Simulation summary

[GFN1-xTB (tight binding)] SnSi5C6 in No. 156, -1.2% equibiaxial strain in (10-10) (remark: doubtful): electron effective mass = 0.80 m_e
[PBEsol] YSc2InN4 in No. 119, -0.75% equibiaxial strain in (001): lowest q = 0 optical phonon frequency ν_opt (minus sign if imaginary) = 140.9 cm^-1
[r2SCAN] NaHSeO4 in No. 14: ΔH_f = -1.17 eV/atom [expt.: NaHSeO4 (phase not stated): formation enthalpy = -822.23 kJ/mol (single crystal, 298.15 K, solution calorimetry)]
[HSE06] Al5B2N7 in No. 160: computed energy band gap = 4.24 eV
[PBE] Co3NiSi8 in No. 166, +2% equibiaxial strain in (0001): atomic volume = 13.2 Å^3/atom
[HSE06] Al7As3Sb4 in No. 8: computed energy band gap = 1.50 eV
[SCAN] V2HfMoS8 in No. 65 (remark: doubtful: it includes the strain energy of another functional's geometry): ΔH_f = -0.99 eV/atom
[vdW-DF] CaTiB4C4 in No. 83: N(E) within ~0.2 eV of E_F = 0.137 states/eV per atom
[MACE-MPA-0 (machine-learned potential)] ordered Sn0.2Si0.3Ge0.5 in No. 119, +3% equibiaxial strain in (100): ΔE vs. the undeformed cell = 14.49 meV atom⁻¹, average in-plane stress (tensile positive) = 3.027 GPa
[LDA (VWN)] NbPt2Si3 in No. 26: N(E) within ~0.4 eV of E_F = 0.302 states/eV per atom
[LDA] La2PbGeO6 in P4/mmm (remark: doubtful: it includes the strain energy of another functional's geometry): ΔH_f = -2.19 eV/atom
[PBE] ordered Ge0.25Si0.75O2 in No. 12, +1% equibiaxial strain in (100): hole conductivity effective mass (directional harmonic mean) = 1.306 m_e